- gaseous Ga(CH2SiMe3)Cl2, name: dichloro(trimethylsilylmethyl)gallium: G0W0@ωB97X-D3(BJ)//ωB97X-D3(BJ) (remark: not checked against measurements) binding energy of occupied level 2, counted from the highest, with levels of like energy grouped 11.3 eV, binding energy of occupied level 3, counted from the highest, with levels of like energy grouped 11.3 eV, binding energy of occupied level 4, counted from the highest, with levels of like energy grouped 11.6 eV, binding energy of occupied level 5, counted from the highest, with levels of like energy grouped 11.8 eV, binding energy of occupied level 6, counted from the highest, with levels of like energy grouped 12.1 eV, binding energy of occupied level 7, counted from the highest, with levels of like energy grouped 12.7 eV
- OH-terminated amorphous SiO2 (4.1 OH nm⁻²), reaction O-H* + O-Mg(EtCp)* → (O)2Mg* + EtCpH (later ligand exchange; following O-H* + Mg(EtCp)2 → O-Mg(EtCp)* + EtCpH; the grafted Mg is bonded to one O and one OH of the surface), calculated in a cell of 1.45 square nanometers: r²SCAN+rVV10 (remark: one patch of a glass that a learned potential made) TS bond length of the new H-C bond 1.37 angstrom, TS bond length of the scissile O-H bond 1.28 angstrom, Mg-C distance at the transition state (a bond that the reaction breaks, shortest of 5) 2.29 Å, Mg-C distance at the transition state (a bond that the reaction breaks, longest of 5) 2.66 Å, lower bound on the imaginary frequency of the transition state 1074 cm^-1